{"compound": "O at the Σ7 (21-30)[0001] symmetric tilt grain boundary in hcp Ru", "system": "one solute atom per 0.61 nm²", "method": "r2SCAN", "remark": "not checked against measurements; the host has moments that may be an artifact", "ΔE_FS, interstitial solute from bulk Ru to the cleaved surface, solute not relocated after cleavage (negative if bound) [eV]": -4.04}